First-principles data

## MnSiN2 in Pna21, spins ferromagnetic
HSE06 results
largest spin moment on one atom: 4.094 μB